Simulation summary

formula & case & theory & remark & segregation energy per Lu atom from the film center, negative if favored [eV per Lu] \\
\hline
freestanding HfO2 membrane with (101) faces and 6 cation layers, derived from the tetragonal P42/nmc polymorph & indexed on a 3.6 × 3.6 × 5.2 Å cell, bare, doped with 2 Lu for Hf and 1 O vacancy per 45 Å² cell, dopants in the outermost cation layer & r²SCAN on r²SCAN+rVV10 geometries & the same calculation in r2SCAN+rVV10 missed its lab check; the doped film is only metastable; includes the doped film's leaving its phase with the dopants in the middle & -0.006 \\